Calculated properties

PtWS4 [P2/m, #10]
functional: rev-vdW-DF2
atomic volume: 18.9 Å3/atom